First-principles data

HSE06 gives ScNi2In [Fm-3m] a density of states within about 0.2 eV of the Fermi level of 0.443 states/eV per atom and a mean Fermi velocity of 6.906 10⁵ m/s. r2SCAN+D3(BJ) gives TiCuB [Cmcm] (-0.75% isotropic strain within the (001) plane) a density of states within about 0.2 eV of the Fermi level of 0.322 states/eV per atom, an energy relative to the unstrained cell of 1.553 meV/atom and a mean in-plane stress, positive in tension of -3.111 GPa.